| crystal | symmetry | functional | inverse range of the screening [Å⁻¹] |
|---|---|---|---|
| lithium silver chloride LiAgCl<sub>2</sub> | R-3m | a fit to the RPA's screening (on r²SCAN's bands) | 1.35 |
| MgB<sub>4</sub> (magnesium tetraboride) | Pnma | a fit to the RPA's screening (on r²SCAN's bands) | 1.37 |
| Na<sub>9</sub>Be<sub>3</sub>B<sub>10</sub>O<sub>21</sub>(BO<sub>3</sub>) | R3 | a fit to the RPA's screening (on r²SCAN's bands) | 1.35 |
| BiCd2BF4 | I-4 | a fit to the RPA's screening (on r²SCAN's bands) | 0.99 |